With HSE06//r2SCAN+rVV10, we obtain for the removal of one surface atom as SiF4(g) on HF-dosed SiO2 (0001) surface (α-quartz, initially 9.7 geminal Si-OH per nm²) after adsorption of 2.8 HF per nm² (periodic surface cell, 1.44 nm² in area) (remark: not checked against measurements; an upper bound) a removal energy (at the easiest site found, with any ligands taken from the surface) of 13.19 eV.
With HSE06//r2SCAN+rVV10, we obtain for the removal of one surface atom as SiF3(g) on Si0.5Ge0.5(100)-(2×1) with one H per dimer atom, after taking up 3.3 HF per nm² (periodic surface cell, 1.23 nm² in area) (remark: not checked against measurements; a rebuilt layer, which a real surface needn't reach; an upper bound; one random arrangement of the alloy) a removal energy (at the easiest site found, with any ligands taken from the surface) of 2.85 eV.
Calculations on the removal of one surface atom as Ni(g) on clean Ni(111) surface after uptake of 9.6 S atoms/nm² (periodic surface cell, 0.62 nm² in area) with RPBE//r2SCAN+rVV10 (remark: not checked against measurements; a rebuilt layer, which a real surface needn't reach; an upper bound; its electronic state is in doubt) yield a removal energy (at the easiest site found, with any ligands taken from the surface) of 4.32 eV.
With r2SCAN+rVV10, we obtain for the removal of one surface atom as AlCl3(g) on surface of amorphous Al2O3, initially clean, on which O atoms at an areal density of 7.2 nm⁻² have each been replaced with 2 Cl (periodic surface cell, 1.11 nm² in area) (remark: not checked against measurements; a rebuilt layer, which a real surface needn't reach; an upper bound; one patch of a glass that a learned potential made) a removal energy (at the easiest site found, with any ligands taken from the surface) of 1.00 eV.
Calculations on the removal of one surface atom as SiBr(g) on H-passivated Si(111) (one H per top Si atom) in which 5.2 H/nm² have been swapped for Br (periodic surface cell, 1.15 nm² in area) with RPBE//r2SCAN+rVV10 (remark: not checked against measurements; an upper bound) yield a removal energy (at the easiest site found, with any ligands taken from the surface) of 4.88 eV.
With r2SCAN+rVV10, we obtain for the removal of one surface atom as CuBr2(g) on clean Cu(110) surface after uptake of 8.4 Br atoms/nm² (periodic surface cell, 0.72 nm² in area) (remark: not checked against measurements; an upper bound) a removal energy (at the easiest site found, with any ligands taken from the surface) of 3.56 eV.
With HSE06//r2SCAN+rVV10, we obtain for the removal of one surface atom as H2O(g) on HfO2 (001) facet (monoclinic, aminated, bridging NH2 density 3.8 nm⁻², bridging OH density 3.8 nm⁻²) after an areal HCl uptake of 3.8 nm⁻² (periodic surface cell, 1.05 nm² in area) (remark: not checked against measurements; a rebuilt layer, which a real surface needn't reach; an upper bound; the starting surface has a lower form) a removal energy (at the easiest site found, with any ligands taken from the surface) of 1.89 eV.
With r2SCAN+rVV10, we obtain for the removal of one surface atom as GeF4(g) on initially bare Ge(100), with buckled dimers (p(2×2)), after adsorbing 4.7 HF per nm² (1.28 nm² cell) (remark: not checked against measurements; a rebuilt layer, which a real surface needn't reach; an upper bound) a removal energy (at the easiest site found, with any ligands taken from the surface) of 3.31 eV.
Calculations on the removal of one surface atom as Ir(g) on clean Ir(111) surface after uptake of 5.2 S atoms/nm² (periodic surface cell, 0.76 nm² in area) with RPBE//r2SCAN+rVV10 (remark: not checked against measurements; an upper bound) yield a removal energy (at the easiest site found, with any ligands taken from the surface) of 8.02 eV.
Calculations on the removal of one surface atom as Ni(g) on NiAl(110) surface carrying 1.1 adsorbed nitrogen atoms per nm², with no adsorbates beforehand (periodic surface cell, 0.92 nm² in area) with r2SCAN+rVV10 (remark: not checked against measurements; an upper bound) yield a removal energy (at the easiest site found, with any ligands taken from the surface) of 5.58 eV.
Calculations on the removal of one surface atom as CO2(g) on originally adsorbate-free diamond(100) with rows of non-buckled dimers in 2×1 order, with 4.0 O nm⁻² added by adsorption (periodic surface cell, 1.01 nm² in area) with HSE06//r2SCAN+rVV10 (remark: not checked against measurements; a rebuilt layer, which a real surface needn't reach; an upper bound; r2SCAN+rVV10's magnetism here may be an artefact) yield a removal energy (at the easiest site found, with any ligands taken from the surface) of 1.43 eV.
Calculations on the removal of one surface atom as NiCl2(g) on initially bare NiO(100), after replacing 5.8 O per nm² by 2 Cl each (periodic surface cell, 1.38 nm² in area) with rev-vdW-DF2//r2SCAN+rVV10 (remark: not checked against measurements; a rebuilt layer, which a real surface needn't reach; an upper bound) yield a removal energy (at the easiest site found, with any ligands taken from the surface) of 1.89 eV.